{"compound": "Fe-Ni compound Fe7Ni3", "system": "(100)-cut slab, about 13 Å thick ({110} on the underlying cubic axes), with Mn for the outermost Fe", "method": "BLYP", "electronic density of states near the Fermi level (within about 0.2 eV) [states/eV per atom]": 1.015, "spin polarization near EF [%]": -40.11, "maximum local spin moment [μB]": 3.881}
{"compound": "Cu-Zn compound Cu2Zn3", "space_group": "Fdd2", "system": "(100) face, 8.7 Å film", "method": "BEEF-vdW", "electronic density of states near the Fermi level (within about 0.2 eV) [states/eV per atom]": 0.312}